Calculated properties

Formula; Symmetry; System; Functional; Remark; Result
Zr₄Hf₂CN₅; P3m1; -; DFT (LDA); -; density of states within about 0.4 eV of the Fermi level 0.290 states/eV per atom
Ti3C2Ge; P63/mmc; +2.4% biaxial strain in the (0001) plane; DFT (PBE); -; "density of states within about 0.4 eV of the Fermi level 0.332 states/eV per atom; energy relative to the unstrained cell 16.56 meV/atom; mean in-plane stress, positive in tension 8.721 GPa"
MnCaSO₂; P4/mmm; at p = 2 GPa; revTPSS; -; "density of states within about 0.4 eV of the Fermi level 0.240 states/eV per atom; largest spin moment on one atom 2.389 μB"
RuTaO₄; Pmmm; -; SCAN; doubtful: the average over energy may be far from the value at the Fermi level itself, and can even change the other way; density of states within about 0.4 eV of the Fermi level 0.508 states/eV per atom
Al₁₀Ni₃Rh₂; P4/mmm; -; DFT (PBE); -; density of states within about 0.4 eV of the Fermi level 0.424 states/eV per atom
NbSSe; P3m1; -; DFT (LDA); doubtful; density of states within about 0.4 eV of the Fermi level 0.703 states/eV per atom
Hf₂Si₆C₇Ge; P3m1; -; DFT (PBEsol); -; density of states within about 0.4 eV of the Fermi level 0.105 states/eV per atom
linnaeite (tricobalt tetrasulfide); -; sheared by +3.6% between the [110] and [001] axes; DFT (PBEsol); -; density of states within about 0.4 eV of the Fermi level 0.652 states/eV per atom
Pb3P2As4Br4; P3m1; on the lattice of Pb3P2As4I4; DFT (LDA); doubtful; density of states within about 0.4 eV of the Fermi level 0.476 states/eV per atom
ordered WReS₂Te₀.₅Se₁.₅; Pm; at p = 1 GPa; r2SCAN+rVV10; -; density of states within about 0.4 eV of the Fermi level 0.369 states/eV per atom
ReMo₃S₈; Imm2; ε_biax = -1.5% in the (010) plane, all other strains zero; GFN1-xTB (tight binding); doubtful: it relaxed to a cell whose proportions differ from the given one's by over 8%; "density of states within about 0.4 eV of the Fermi level 0.228 states/eV per atom; energy relative to the unstrained cell 4.764 meV/atom; mean in-plane stress, positive in tension -2.860 GPa"
MoCr₂O₉; Cmmm; -; DFT (PBEsol); -; "density of states within about 0.4 eV of the Fermi level 0.336 states/eV per atom; spin polarisation near the Fermi level -6.79 %; largest spin moment on one atom 0.050 μB"
Co₃RuSi₈; Cmmm; at p = 5 GPa; DFT (PBE); -; density of states within about 0.4 eV of the Fermi level 0.400 states/eV per atom
vanadium dioxide(B); -; +2% isotropic strain within the (100) plane; DFT (PBEsol); -; "density of states within about 0.4 eV of the Fermi level 0.435 states/eV per atom; spin polarisation near the Fermi level 86.61 %; largest spin moment on one atom 1.197 μB"
phosphorus; Cmce; -; SCAN; -; density of states within about 0.4 eV of the Fermi level 0.050 states/eV per atom
In₃B₃N₄P₂; P3m1; -; r2SCAN+rVV10; -; density of states within about 0.4 eV of the Fermi level 0.262 states/eV per atom
Bi₂Te; P3̄m1; -; PBE+D3; doubtful; density of states within about 0.4 eV of the Fermi level 0.514 states/eV per atom
ordered Ta₀.₅Nb₀.₅C; Imm2; -; DFT (PBE); -; density of states within about 0.4 eV of the Fermi level 0.725 states/eV per atom
violarite (FeNi2S4); Fd-3m; -0.5% biaxial strain in the (110) plane; DFT (PBEsol); -; "density of states within about 0.4 eV of the Fermi level 0.540 states/eV per atom; energy relative to the unstrained cell 0.524 meV/atom; mean in-plane stress, positive in tension -1.066 GPa"
ordered W₀.₃₇₅Mo₀.₆₂₅N; P3̄m1; at p = 3 GPa; DFT (PBEsol); -; density of states within about 0.4 eV of the Fermi level 0.371 states/eV per atom
BaZrNi8Sn2; Cmmm; -0.75% uniaxial strain along [100]; DFT (PBE); -; "density of states within about 0.4 eV of the Fermi level 0.944 states/eV per atom; energy relative to the unstrained cell 0.400 meV/atom; uniaxial stress, positive in tension -0.882 GPa"
SnCr₃N; R3̄m; -1% isotropic strain within the (112̄0) plane; DFT (PBE); -; "density of states within about 0.4 eV of the Fermi level 0.945 states/eV per atom; largest spin moment on one atom 1.450 μB; energy relative to the unstrained cell 2.690 meV/atom; mean in-plane stress, positive in tension -3.369 GPa"
VMo₂WS₈; Imm2; -1.2% isotropic strain within the (010) plane; rev-vdW-DF2; -; "density of states within about 0.4 eV of the Fermi level 0.286 states/eV per atom; energy relative to the unstrained cell 4.471 meV/atom; mean in-plane stress, positive in tension -3.338 GPa"
Sn₃ZrTe₈; R3̄m; -; AM05; -; density of states within about 0.4 eV of the Fermi level 0.618 states/eV per atom